TaAg8 in #139 | HSE06 hybrid DFT | density of states N(E) averaged over approximately EF ± 0.2 eV: 0.494 states/eV per atom
Zr6GaAl in P-6m2 | r2SCAN meta-GGA | density of states N(E) averaged over approximately EF ± 0.2 eV: 0.795 states/eV per atom
AuAgPd2In2 in #156 | HSE06 hybrid DFT | density of states N(E) averaged over approximately EF ± 0.2 eV: 0.287 states/eV per atom
FeCoNi3 in #160, at a pressure of 8 GPa | DFT (PBEsol) | density of states N(E) averaged over approximately EF ± 0.2 eV: 1.028 states/eV per atom | degree of spin polarisation around EF: -60.44 % | maximum atom-resolved spin moment: 2.312 μ_B
Sc2PdCu in #225 | r2SCAN meta-GGA | density of states N(E) averaged over approximately EF ± 0.2 eV: 0.673 states/eV per atom | mean carrier speed at the Fermi energy: 5.423 10⁵ m/s | Voigt–Reuss–Hill shear modulus: 39.28 GPa | Young's modulus (Voigt–Reuss–Hill average): 105.1 GPa | elastic stiffness coefficient c11: 152.4 GPa | elastic stiffness coefficient c12: 85.83 GPa
AgZnSbO4 in #82, lattice fixed to that of AgZnAsO4 | DFT (PBEsol) | density of states N(E) averaged over approximately EF ± 0.2 eV: 0.223 states/eV per atom
YCrPd6 in #123 | HSE12s (remark: not the ground state) | density of states N(E) averaged over approximately EF ± 0.2 eV: 0.500 states/eV per atom | degree of spin polarisation around EF: 1.41 % | maximum atom-resolved spin moment: 3.629 μ_B
V2Rh3Pt in #65 | AM05 | density of states N(E) averaged over approximately EF ± 0.2 eV: 0.997 states/eV per atom
AgCuPS4 in #82, biaxial ε∥ = +0.75%, (001) plane | DFT (PBEsol) (remark: doubtful: the average over energy may be far from the value at the Fermi level itself, and can even change the other way) | density of states N(E) averaged over approximately EF ± 0.2 eV: 0.635 states/eV per atom
FeCo2Ir2ZnGa2 in #99 | DFT (PBEsol) | density of states N(E) averaged over approximately EF ± 0.2 eV: 0.321 states/eV per atom | degree of spin polarisation around EF: -2.22 % | maximum atom-resolved spin moment: 2.844 μ_B
copper germanide (Cu3Ge) in #221, sheared by +2.25% between the [001] and [110] axes | PBEsol+D3(BJ) | density of states N(E) averaged over approximately EF ± 0.2 eV: 0.294 states/eV per atom | mean carrier speed at the Fermi energy: 10.09 10⁵ m/s | E_strain: 1.643 meV/atom | σ_shear: 1.957 GPa
RhCo6Pt in #123 | r2SCAN meta-GGA | density of states N(E) averaged over approximately EF ± 0.2 eV: 0.697 states/eV per atom | degree of spin polarisation around EF: -59.79 % | maximum atom-resolved spin moment: 2.050 μ_B